HSE06 run on hexagonal Ag1 Si2 Y3 Zn3 [#189] finished: density of states within about 0.2 eV of the Fermi level = 0.198 states/eV per atom
HSE06 run on cooperite (PtS), -1.5% strain along the [100] axis, no transverse cell relaxation (remark: without LO-TO splitting) finished: top optical phonon = 490 cm-1